## a-HfO₂-coated WSe₂ monolayer, Hf atom (bonded to 5 O at 2.00 to 2.08 Å and 1 H at 2.20 Å; bonded to the added H; 3.4 Å into the amorphous HfO2 from the interface) at an O vacancy with added H (charge +1; 1.9 Å into the amorphous HfO2 from the interface) in a stack
PBEsol ΔSCF on HSE06+D3(BJ) geometries results
remark: atoms' shifts narrowly missed their lab check; one small model of the interface; the frozen core made Hf's shifts 21% too large in test molecules
Hf 4f chemical shift from the average binding energy in the bulk-like region of the amorphous HfO₂ in the absence of the defect: 0.10 eV
initial-state contribution to the Hf 4f core-level shift relative to the mean line position inside defect-free amorphous HfO₂: 0.13 eV
final-state term in ΔEB(Hf 4f), taking the interior mean of the defect-free amorphous HfO₂ as zero: -0.03 eV

## amorphous In-Ga-Zn-O (In:Ga:Zn = 1:2:1), Ga atom (bonded to 4 O; 2.41 Å from the defect) at interstitial H (charge -1; as a hydroxyl; nearest metals Ga at 2.3 Å, Ga at 2.4 Å, In at 2.5 Å, Ga at 2.6 Å and In at 2.9 Å)
DFT (r2SCAN) results
remark: not checked against measurements; a learned potential made the glass; metals trap two of the electrons, and in HSE06 such forms are almost never as stable as charge +1; includes a lasting rearrangement of the glass; without the cell's charged background, about 0.2 eV higher per unit of positive charge; with the core hole its sign may differ
initial-state Ga 1s core-level binding energy shift relative to the Ga average in the defect-free film: 0.00 eV
initial-state chemical shift of the Ga 1s XPS binding energy from the same atom's defect-free value: 0.07 eV

## Ir in Fm3̄m, no. 225, cleavage through a sheet of Mo on Ir sites in the (111) plane, 1 Mo per 4 primitive in-plane unit cells (planar density 3.91 × 10¹⁴ cm⁻²), electrically neutral cell, fracture plane between layers initially 2.22 Å apart
DFT (r2SCAN) results
tensile stress across the cleavage plane when rigidly opened by 0.25 Å: 37.6 GPa
tensile stress across the cleavage plane when rigidly opened by 0.45 Å: 43.8 GPa
tensile stress across the cleavage plane when rigidly opened by 0.65 Å: 40.6 GPa
tensile stress across the cleavage plane when rigidly opened by 0.9 Å: 32.3 GPa
tensile stress across the cleavage plane when rigidly opened by 1.4 Å: 16.5 GPa
tensile stress across the cleavage plane when rigidly opened by 2.2 Å: 4.61 GPa

## β-Si₃N₄(0001) surface terminated with 6.0 NH₂ and 6.0 NH per nm², band of the bend of NH bonded to two Si (the highest in wavenumber of 4 such; one mode per cell) at the reacting site after the step N-H* + SiCl4 → N-SiCl3* + HCl, simulation cell of 1.5 nm²
rev-vdW-DF2 results
remark: not checked against measurements; the product may have lower forms
IIR per cell (E ⊥ surface): 110 km/mol